Simulation summary

Si(110) (Fd-3m)/Si3Ge(112) (P-4m2) [diamond structure (110)] heterointerface
functional: r²SCAN+rVV10 with HSE06 band edges
valence offset (film less substrate): -0.281 eV
conduction offset (film less substrate): 0.00989 eV
expt.: the interface of Si with Si0.75Ge0.25: valence band offset 180 meV, or 0.18 eV (Si0.75Ge0.25's edge is the higher, film, strained, on unstrained Si (y = 0), error 60 meV, in situ x-ray photoemission), conduction band offset 20 meV (Si0.75Ge0.25's edge is the higher, film, SiGe compressively strained on unstrained Si, type II, heavily doped, uncertainty at least 60 meV, X-ray photoelectron spectroscopy)

LaAlO3(110) (Pm-3m)/NdGaO3(100) (Pnma) heterointerface
functional: r²SCAN+rVV10 with HSE06 band edges
remark: 4f levels left out
valence offset (film less substrate): 0.190 eV
conduction offset (film less substrate): -0.616 eV

MnAs(10-10) (P63/mmc) on a GaP(110) (F-43m) substrate
functional: r²SCAN+rVV10 with HSE06 band edges
remark: this method failed a lab check: a barrier's change between two metals on one substrate
electron barrier: 1.32 eV
hole barrier: 0.894 eV

NiSb2(101) (Pnnm) on an AlSb(110) (F-43m) substrate
functional: r²SCAN+rVV10 with HSE06 band edges
remark: this method failed a lab check: a barrier's change between two metals on one substrate
electron barrier: 1.05 eV
hole barrier: 0.506 eV